Computed values

CH$_{4}$ adsorbed on an α-cristobalite SiO$_{2}$(101) slab carrying 4.9 Si-CH$_{3}$ per nm² (intact molecule, surface coverage 0.61 nm^-2) was studied in ωB97M-V//r2SCAN+rVV10 (remark: not checked against measurements), where its adsorption energy (negative if bound) equals -0.15 eV.
Within optB88-vdW//rev-vdW-DF2, adsorbed SiH$_{3}$SiH$_{2}$ on Mo(110) with preadsorbed F at 10.7 atoms/nm² (surface cell area 1.12 nm²) (remark: the same calculation in rev-vdW-DF2 missed its lab check on clean surfaces; the layer rearranges into a higher form than its reference, and a lower one may exist; the layer has a lower arrangement that the search missed) is found to have a formation energy (against SiH4(g) and H2(g)) of -1.76 eV and a change in adsorption energy from the clean surface (positive if weaker) of 0.34 eV.
the reaction Co(tmeda)Cl2* → Co(CH3N(CH3)CH2CHN(CH3)CH3)Cl2* + H* on Al/Co-terminated CoAl(110) (tmeda: tetramethylethylenediamine) was studied in r2SCAN+rVV10//rev-vdW-DF2 (remark: the same calculation in rev-vdW-DF2 missed its lab check; the energy of spin polarization is rev-vdW-DF2's; may be off by tenths of an eV, from the treatment of spin; may be too high, as its change with spin is borrowed; the slab's lower magnetic state isn't used), where its activation barrier from the adsorbed reactant equals 1.40 eV.
An O atom (bonded to 3 In and 1 Zn; 3.54 Å from the defect) at an O vacancy holding one H (charge -1; as H on metal; the missing O was bonded to 2 In and 1 Ga; nearest metals Ga at 1.7 Å, In at 1.8 Å, In at 2.2 Å, Ga at 3.3 Å and Zn at 3.5 Å) in amorphous InGaZnO$_{4}$ quenched at 3 K/ps was studied in HSE06 on r2SCAN geometries (remark: such values missed their lab check; a learned potential made the glass; it may ionize in a larger cell; metals trap two of the electrons, and in HSE06 such forms are almost never as stable as charge +1), where its quadrupole coupling C_Q of ¹⁷O equals -2.67 MHz.
Within ωB97M-V//r2SCAN+rVV10, the etch reaction NiO(s) + 2 Hacac(g) → Ni(acac)2(g) + H2O(g) of bulk NiO [Fm-3m] (remark: only r2SCAN+rVV10 has a lab check's verdict; another spin state is close in energy) is found to have an overall reaction energy per atom removed of 0.58 eV.
Within r2SCAN ΔSCF on r2SCAN+rVV10 geometries, a C atom (bonded to 3 H and O) of intact adsorbed SiMe3(OMe) on bare (0001)-oriented ruthenium surface (coverage 0.99 × 10¹⁴ cm⁻²) (remark: not checked against measurements) is found to have a core-level C 1s binding-energy shift (relative to C bonded to 3 H and O in gaseous SiMe3(OMe), after adding the adsorbate-free surface's work function) of -0.94 eV, an initial-state part of the C 1s shift (relative to C bonded to 3 H and O in gaseous SiMe3(OMe), after adding the adsorbate-free surface's work function) of 1.74 eV and a final-state (screening) part of the C 1s shift (relative to C bonded to 3 H and O in gaseous SiMe3(OMe), after adding the adsorbate-free surface's work function) of -2.68 eV.
Within LAK on r2SCAN geometries, an O atom (bonded to 3 In and 1 Zn; 3.39 Å from the defect) at an O vacancy holding one H (charge -1; as H on metal; the missing O was bonded to 3 In and 1 Zn; nearest metals In at 1.9 Å, In at 2.2 Å, In at 2.2 Å, In at 2.4 Å and Zn at 2.9 Å) in a-InGaZnO (In:Ga:Zn = 4:2:3) (remark: such values missed their lab check; a learned potential made the glass; it may ionize in a larger cell; metals trap two of the electrons, and in HSE06 such forms are almost never as stable as charge +1) is found to have a quadrupole coupling C_Q of ¹⁷O of 0.76 MHz.
Within r2SCAN-D4//ωB97X-D3(BJ), the Cl-loss channel forming SbHCl⁻ in DEA to gaseous SbHCl$_{2}$ (remark: not checked against measurements) is found to have a thermochemical threshold energy at 0 K of 1.76 eV.
The reaction O-[C3H9Si]* + MoCl5 → O-MoCl4* + [C3H9Si]Cl at a full inhibitor layer of (dimethylamino)trimethylsilane (bound by SiMe3(NMe2) + H* → SiC3H9* + C2H7N; 3.0 per nm²) on hydroxylated monoclinic ZrO2(-111), with 4.5 bridging OH per nm² (1.33 nm² cell) was studied in r2SCAN+rVV10 (remark: not checked against measurements; a higher saddle may lie on the way; a surface atom is drawn up, over an unknown barrier; an unconfirmed saddle; other bonds change too), where its transition-state energy (relative to the separated reactants) equals 0.20 eV and its activation barrier (from the adsorbed state) equals 0.62 eV.
The H–H complex (H$_\text{i}$–H$_\text{i}$) in zircon-type HfSiO$_{4}$ (lowest-energy configuration for each charge state) was studied in DD-r2SCAN (remark: not checked against measurements), where its lowest principal value of the elastic dipole (positive if it expands the crystal) (charge -2, Fermi level at the valence band top) equals -2.0 eV, its middle principal value of the elastic dipole (positive if it expands the crystal) (charge -2, Fermi level at the valence band top) equals 5.0 eV and its highest principal value of the elastic dipole (positive if it expands the crystal) (charge -2, Fermi level at the valence band top) equals 22.5 eV.
An O atom (bonded to 1 In, 1 Ga and 2 Zn; 3.62 Å from the defect) at interstitial H (charge +1; as a hydroxyl; nearest metals Zn at 2.3 Å, Zn at 2.5 Å, Ga at 2.5 Å, In at 2.9 Å and Ga at 3.0 Å) in a-InGaZnO (In:Ga:Zn = 1:1:2) was studied in r2SCAN (remark: not checked against measurements; a learned potential made the glass; without the cell's charged background, about 0.2 eV higher per unit of positive charge; with the core hole its sign may differ), where its initial-state O 1s binding-energy shift (relative to its element's mean in the defect-free film) equals 0.27 eV and its initial-state O 1s binding-energy shift (relative to the same atom without the defect) equals 0.01 eV.
An In atom (bonded to 5 O; to 6 O without the defect; 2.46 Å from the defect) at interstitial H (charge +1; as a hydroxyl; nearest metals In at 2.5 Å, Ga at 2.6 Å, In at 2.7 Å, In at 2.7 Å and In at 2.8 Å) in a-InGaZnO (In:Ga:Zn = 3:1:1) was studied in LAK on r2SCAN geometries (remark: such values missed their lab check, which had only other elements; a learned potential made the glass), where its quadrupole coupling C_Q of ¹¹⁵In equals 275 MHz.
Within transition-state theory on HSE06-D3(BJ)//r2SCAN+rVV10, the reaction N-[C2H6ClSi]* + MoCl5 → N-MoCl4* + [C2H6ClSi]Cl at a full inhibitor layer of dichlorodimethylsilane (bound by SiMe2Cl2 + H* → SiC2H6Cl* + HCl; 2.6 per nm²) on a-Si$_{3}$N$_{4}$ with 4.3 NH$_{2}$/nm² and 4.3 NH/nm² (1.16 nm² surface unit cell, gas-phase pressure of 10 Pa) (remark: not checked against measurements; from a constrained structure, not a true saddle; its edge-sharing tetrahedra may be unusually reactive; its electronic state is in doubt; one patch of a glass that a learned potential made; the final products' energy is unknown; the slab has a lower form; with estimated vibrations) is found to have a log10 of the net rate per site in s⁻¹, ignoring competing reactions (250 °C) of -30.4, a log10 of the net rate per site in s⁻¹, ignoring competing reactions (400 °C) of -24.1 and a log10 of the net rate per site in s⁻¹, ignoring competing reactions (550 °C) of -20.1.
Within r2SCAN, polar o-Hf$_{0.5}$Zr$_{0.5}$O$_{2}$ with 12.5% of the cations replaced by Bi and 3.12% of the O sites left vacant as compensation (no applied stress, one SQS realization with cell contents Hf$_{14}$Zr$_{14}$Bi$_{4}$O$_{62}$) (remark: not checked against measurements) is found to have a lattice constant a of 5.348 Å, a lattice constant b of 5.107 Å and a lattice constant c of 5.135 Å.
Within r2SCAN+rVV10, a loss peak (mostly the Si-H stretch of SiH bonded to three Si) in the infrared difference spectrum (after less before, reacting groups only, field normal to the surface, 20 cm-1 line width) of the step Si-H* + SiMe3(NMe2) → Si-SiMe3* + HNMe2 on Si(111), with one H on each top Si atom (1.2 nm² cell) (remark: not checked against measurements; this method's intensities are noisy on Si and Ge, and weak ones by twofold or more; the product may have lower forms) is found to have an infrared intensity lost (per cell, as that of one line of the same height) of 78 km/mol.
one O atom on free-standing monolayer h-BN with a single B vacancy (at the transition state for passing through) was studied in r2SCAN+rVV10 (remark: a lower path may be missing), where its distance from the sheet's mid-plane equals 0.08 Å, its Bader charge of O equals -0.38 e, its magnetic moment in the PAW sphere of O equals 0.05 μB, its shortest distance from the guest O to the sheet's N equals 1.44 Å, its largest displacement of an atom of the sheet equals 1.12 Å and its deformation energy of the sheet equals 0.51 eV.